Computed values

Ba₃Si₂GeO₉ (space group R3̄m) was studied in HSE06 (remark: doubtful: the cell and its end members may not have kept one structure), where its ΔE_mix vs. R3̄m BaSiO₃ and R3̄m BaGeO₃ equals 40.98 meV atom⁻¹.